{"formula": "trigonal ZrHf2S3Se3", "sg": "P3m1", "case": "(0001) biaxial strain, ε∥ = +1.5%, ε⊥ = 0", "xc": "r²SCAN+D3(BJ)", "mean electron mass [m_e]": 0.55}
{"formula": "tetragonal Hf2SrBaO6", "sg": "P4/mmm", "case": "external pressure of 12 GPa", "xc": "DFT-PBE", "mean electron mass [m_e]": 0.43}
{"formula": "orthorhombic TaBiCa2O6", "sg": "Pmm2", "xc": "LAK", "mean electron mass [m_e]": 2.23}
{"formula": "tetragonal HfPbO2S", "sg": "P4/mmm", "case": "external pressure of 12 GPa", "xc": "optB86b-vdW", "mean electron mass [m_e]": 0.16}
{"formula": "GeSi3", "sg": "Cm", "case": "+1% uniaxial strain along [100]", "xc": "DFT (LDA)", "mean electron mass [m_e]": 0.27}
{"formula": "tetragonal NiPtHf2Ge2", "sg": "P-4m2", "xc": "r²SCAN+rVV10", "mean electron mass [m_e]": 0.67}
{"formula": "Cd4HgTe5", "sg": "Imm2", "case": "+0.5% uniaxial strain along [100]", "xc": "DFT (r2SCAN)", "mean electron mass [m_e]": 0.07}
{"formula": "rhombohedral double perovskite TaBiBa2O6", "case": "+1.6% (0001) biaxial strain", "xc": "DFT (r2SCAN)", "mean electron mass [m_e]": 0.53}